Simulation summary

## tetragonal NiIr2(101) (I4/mmm), 10.4 Å film
SevenNet-l3i5 (machine-learned potential) results
surface energy: 2.4 J/m2

## Mn2CoZn, (110) film, about 8 Å thick, with Mg for the outermost Zn
GGA-PBEsol results
density of states within about 0.2 eV of the Fermi level: 1.194 states/eV per atom
spin polarisation near the Fermi level: 8.80 %
largest spin moment on one atom: 3.354 μB